DFT results

Compound  Space group  Functional  Result
Hg2I3Cl  Pmm2  r2SCAN+rVV10  electron effective mass along b 0.19 m_e; effective electron mass in the a direction 0.24 m_e; effective electron mass in the c direction 0.27 m_e
Ba6As3N  R-3  r2SCAN+rVV10  conduction-band effective mass parallel to the ab plane 0.31 m_e; effective electron mass in the c direction 0.34 m_e
Mg2GaCr3S8  R-3m  r2SCAN  conduction-band effective mass parallel to the ab plane 0.48 m_e; effective electron mass in the c direction 0.42 m_e
Pb2Pd(SeO3)2Cl2  P21/c  r2SCAN  electron effective mass along b 1.8 m_e; m_e* (10° from [001]) 2.1 m_e; electron effective mass at 10° from the normal to the bc plane 2.6 m_e
CsC2N5  C2/c  r2SCAN  electron effective mass at 10° from c* 4.0 m_e; electron effective mass along b 4.2 m_e; effective mass m_n* for electrons 10° away from the a axis 12 m_e
C10H18N2O2  P-1  r2SCAN+rVV10  m_e* (6° from [111]) 8.2 m_e; electron effective mass at 21° from the normal to the bc plane 10 m_e; m_e* (21° from [01−1]) 31 m_e
NbSb3(PO4)6  R3  r2SCAN  conduction-band effective mass parallel to the ab plane 0.74 m_e; effective electron mass in the c direction 0.86 m_e
ZrSiTe4  Cmc21  r2SCAN+rVV10  effective electron mass in the a direction 0.39 m_e; effective electron mass in the c direction 0.49 m_e; electron effective mass along b 0.56 m_e